DFT results

PET-OMat-S (machine-learned potential) predicts that Zr2CrN (space group R-3m) has a lowest optical phonon frequency at Γ (imaginary shown as negative) of 96.63 1/cm. r2SCAN meta-GGA predicts that wolframite-type GaTaO4 (+1.2% biaxial strain in the (001) plane) has a volume of 11 A^3/atom. HSE06 hybrid DFT gives Na2ThPbSeS3 (space group No. 6) a CBM effective mass of 0.77 m_0. HSE12s predicts that SrHfPt (space group No. 129) has a volume of 28 A^3/atom. DFT-LDA gives SnGeSi4 (space group No. 119) (-0.75% biaxial strain in the (001) plane) a volume of 22 A^3/atom. MACE-MPA-0 (machine-learned potential) predicts that HfNbO4 (space group I-4m2) (at 16 GPa) has a volume of 12 A^3/atom. vdW-DF2 predicts that BaMg2P2 (space group No. 139) has a volume of 25 A^3/atom. PET-OMAD-S (machine-learned potential) gives In2AlGaTe4 (space group No. 1) an incompressibility of 21 GPa. r2SCAN meta-GGA predicts that CdMg2Se2Te (space group No. 36) has a ΔH_f of -1.1 eV per atom. HSEsol gives MgPdCuGe (space group F-43m) an electronic DOS in a window of about ±0.2 eV centered on the Fermi energy of 0.224 states/eV per atom and a mean carrier speed at the Fermi energy of 11.56 10⁵ m/s. DFT (PBEsol) predicts that In4AlAs5 (space group Imm2) (remark: without LO-TO splitting) has a highest-frequency Γ mode without LO–TO splitting of 336 1/cm. r2SCAN meta-GGA predicts that WPdNi (space group No. 63) (remark: without LO-TO splitting) has a highest-frequency Γ mode without LO–TO splitting of 277 1/cm. r2SCAN meta-GGA predicts that SrCu2SiS3Se (space group No. 1) (+1.6% biaxial strain in the (001) plane) has a longest center-to-vertex distance in the Se coordination polyhedron of 2.378 Å and a strain perpendicular to the (001) plane of -1.313 %. MS2 gives LiZrIrSi (space group No. 216) a CBM effective mass of 0.45 m_0. HSE06 hybrid DFT gives YNi4Si (space group No. 65) a lowest optical phonon frequency at Γ (imaginary shown as negative) of 103.7 1/cm. PET-MAD-S 1.6 (machine-learned potential) predicts that Sn2Ge5Pb (space group No. 160) has a C44 of 21.65 GPa, a Poisson's ratio ν_H in the Hill approximation of 0.295, a polycrystalline longitudinal elastic wave velocity v_l of 3.687 km s⁻¹, a transverse sound velocity v_t of the polycrystalline aggregate of 1.989 km s⁻¹ and an elastic Debye temperature θ_D of 216.6 K. vdW-DF2 gives Hf4ZrCu (space group P4/mmm) a ΔH_f of -0.1 eV per atom. AM05 gives Mo3HfCN3 (space group No. 99) a theoretical band gap E_g of 0.0 eV. PET-OMAD-S (machine-learned potential) gives SrCaAuAg (space group Amm2) a volume of 27 A^3/atom. r2SCAN meta-GGA predicts that CdInSbTe (space group R3m) has a volume of 35 A^3/atom. HSE06 hybrid DFT gives InGa4P3As2 (space group No. 160) a theoretical band gap E_g of 1.6 eV. HSE06 hybrid DFT gives Pd3Zn (space group No. 221) (+1.5% biaxial strain in the (001) plane) (remark: without LO-TO splitting) a highest-frequency Γ mode without LO–TO splitting of 222 1/cm. HSE06 hybrid DFT gives CaMgSe2 (space group No. 63) a crystal density of 3.612 g/cm³, an average nearest-neighbour interatomic distance of 2.651 Å, a cell length a of 4.262 Å, a b-axis lattice constant of 16.59 Å, a c lattice constant of 5.781 Å and a mean Se–neighbor distance (5 nearest neighbors) of 2.826 Å. LDA (VWN) predicts that Zr6C2B (space group P-31m) has a theoretical band gap E_g of 0.0 eV. r2SCAN meta-GGA predicts that V5MoSi2 (space group P-4m2) has a cell length a of 4.701 Å, a c lattice constant of 4.733 Å, a crystal density of 6.457 g/cm³ and an average nearest-neighbour interatomic distance of 2.412 Å. HSE06 hybrid DFT predicts that YLa (space group P-3m1) has a ΔH_f of 0.0 eV per atom. DFT (PBEsol) predicts that SrTiGe (space group No. 129) (on the lattice of SrMnGe) (remark: without LO-TO splitting) has a highest-frequency Γ mode without LO–TO splitting of 267 1/cm. HSE06+D3 gives COSe (space group No. 160) (on the lattice of COS) an average nearest-neighbour interatomic distance of 1.339 Å and a mean distance between the Se site and its first-shell neighbors of 1.700 Å. r2SCAN meta-GGA predicts that Pb6ZnSe7 (space group No. 139) has a crystal density of 7.735 g/cm³, an average nearest-neighbour interatomic distance of 2.817 Å, a cell length a of 4.344 Å, a c lattice constant of 42.36 Å and an average of the 6 shortest interatomic distances from the Zn site of 2.879 Å. HSE06 hybrid DFT gives Sr6Ca2N4Se (space group No. 160) (-0.8% biaxial strain in the (0001) plane) a strain perpendicular to the (0001) plane of 0.516 %. r2SCAN meta-GGA gives Sr3InO (space group Pm-3m) (-2% biaxial strain in the (001) plane) (remark: without LO-TO splitting) a highest-frequency Γ mode without LO–TO splitting of 257 1/cm. HSE03+SOC predicts that Zr3Au2In (space group No. 123) has an electronic DOS in a window of about ±0.2 eV centered on the Fermi energy of 0.778 states/eV per atom.